Calculated properties

Ba2TeSe2S [P1]
functional: PBEsol
volume: 32.9 Å³ per atom

Ga4InP4Sb [Cm]
functional: HSE06
ω_max(Γ) of the simulation cell: 375.0 cm^-1
excess enthalpy over a mechanical mixture of Cm In5P4Sb and Cm Ga5P4Sb: 6.889 meV/atom

RuMo2Ti [F-43m], 9 GPa
functional: PBEsol
remark: doubtful
density of states N(E) averaged over approximately EF ± 0.2 eV: 0.562 states/eV per atom

NbCs2OF5 [I4mm]
functional: r2SCAN
volume: 21.6 Å³ per atom

Al2Ga4Sb3As3 [P-4m2]
functional: PET-OMat-S (machine-learned potential)
formation energy: -0.23 eV per atom

HgCs2FBr3 [Immm]
functional: r2SCAN
formation energy: -1.73 eV per atom

BiScRa2O6 [Fm-3m]
functional: r2SCAN
frequency of the lowest Γ-point optical mode (negative values denote imaginary frequencies): 90.72 cm^-1
mean clamped-ion dielectric constant: 4.803
direction-averaged n(0): 2.192
double refraction (ne − no): 0.000

half-Heusler PdTiGe
functional: HSE06
calculated lowest direct band-gap energy E_dir: 2.057 eV

Ba2CN2Br2 [C2/m], ε_biax = -1% in the (001) plane
functional: HSE06+BSE
lowest direct exciton binding energy: 1.145 eV
n_BSE(589 nm): 1.997

BiPTe2I2 [Pm]
functional: r²SCAN+rVV10
calculated band gap: 0.86 eV

Mg2Ca2AsS2Cl [Imm2]
functional: vdW-DF3-opt1
frequency of the lowest Γ-point optical mode (negative values denote imaginary frequencies): -55.54 cm^-1

FeNaO6Cl [P312]
functional: MACE-MPA-0+D3(BJ) (machine-learned potential)
remark: doubtful: it relaxed to a cell whose proportions differ from the given one's by over 8%
bulk modulus B: 60 GPa